Calculated properties

compound; system; functional; remark; core-level Pt 4f binding-energy shift (relative to the mean line inside the electrode) [eV]; initial-state part of the Pt 4f shift (relative to the mean line inside the electrode) [eV]; final-state (screening) part of the Pt 4f shift (relative to the mean line inside the electrode) [eV]
amorphous HfO2 film between (111)-oriented platinum electrodes; "Pt atom (bonded to 1 O at 2.10 Å and 8 Pt at 2.70 to 2.98 Å; in the electrode's outer plane) in a stack"; PBEsol ΔSCF on r2SCAN geometries; "atoms' shifts narrowly missed their lab check; one small model of the interface; the stack has a lower, rebuilt form"; 0.12; 0.00; 0.12